Calculated properties

Compound & Symmetry & Method & Remark & CBM effective mass [m_e] \\
\hline
Zn2STe & P3m1 & SCAN & - & 0.17 \\
PdPbCl$_6$ & R$\bar{3}$m, no. 166 & r2SCAN & - & 0.38 \\
Ba$_2$As$_2$O$_7$ & Imma, no. 74 & PBEsol & - & 0.30 \\
Al$_2$SSe$_2$ & Cm, no. 8 & PBEsol & - & 0.38 \\
Cs$_2$TlPO$_4$ & Imm2, no. 44 & AM05 & doubtful & 0.90 \\
Ca$_2$CuO$_2$Br & R$\bar{3}$m, no. 166 & MGGAC & - & 1.07 \\
Mo$_3$Se$_3$S$_2$Te & P1, no. 1 & rVV10 & doubtful & 0.73 \\
ZnPb$_5$Se$_6$ & C2/m, no. 12 & r2SCAN & - & 0.24 \\
MgHg$_2$Se$_3$ & P6$_3$mc, no. 186 & r2SCAN & doubtful: the gap is so narrow that the bands may be inverted & 0.03 \\
Cs$_2$CdTe$_2$ & Ibam, no. 72 & r2SCAN+D3(BJ)-ATM & - & 0.26 \\
CaSc$_2$ZrO$_6$ & R$\bar{3}$, no. 148 & BLYP & - & 1.69 \\
Ba$_2$AlAsO$_6$ & Fm$\bar{3}$m, no. 225 & LDA (VWN) & - & 0.16 \\